Calculated properties

crystal	symmetry	system	theory	remark	result
Li2SnSe3	Cc	(11-1) surface, ending in 2 Se over 2 Li, from the bulk band edges	r²SCAN+rVV10	-	electron affinity 4.33 eV
Pt3Mg2O8	C2/m, #12	Pt interstitial (Pt_i)	r²SCAN with HSE06 band edges	further charges may be stable	zero phonon line (electron capture at charge +2) 1.69 eV; relaxation energy (electron capture at charge +2) 0.29 eV; mean phonon energy (electron capture at charge +2) 60 meV; lower bound on the Huang Rhys factor (electron capture at charge +2) 4.8; classical barrier to nonradiative capture (electron capture at charge +2) 1.72 eV; emission peak if radiative (electron capture at charge +2) 1.40 eV